Simulation summary

[DFT-PBEsol] c-BP, interstitial Si atom (Si_i), defect charge of +2 (remark: from a small supercell, whose images affect the defect strongly; the force constants are rough): Si–B stretching force constant for the 4 nearest B neighbors = 7.8 eV/Å², Si–P stretching force constant for the 6 nearest P neighbors = 6.2 eV/Å²